[r²SCAN] LiAl2SbO6 (space group R3): bulk modulus = 183 GPa